{"compound": "Se on the Si site near the interface of SiO2 on Si(001)", "system": "3.7 Å on the silicon side of interface no. 1", "method": "TASK", "remark": "one site in one model; shallow levels aren't counted", "stable charge state q for EF = EV (Si) [e]": 2, "stable charge state at the Si CBM [e]": 0.00}